Compound, Symmetry, Theory, Hydrostatic bulk modulus [GPa]
CaSn2S5, No. 59, r2SCAN+rVV10, 18.3
ordered AgSe0.5S1.5, No. 9, r²SCAN, 28.6
RuPd4Pt5, No. 123, r²SCAN, 234
La3SbN, P63/mmc, r2SCAN+rVV10, 61.3
PrCoIn5, No. 123, r²SCAN, 67.2
Ca3In2P4, C2/c, r²SCAN, 39.2
C6H16MgO8, No. 14, r2SCAN+rVV10, 22.6
ZnGaPS, No. 160, r²SCAN, 82.1
NASICON-type silver zirconium phosphate, -, r²SCAN, 117
Rb2ReH9, No. 189, r²SCAN, 17.4
Y6Al2SiS14, P3, r²SCAN, 65.8
In2SeS2, No. 109, r2SCAN+rVV10, 20.4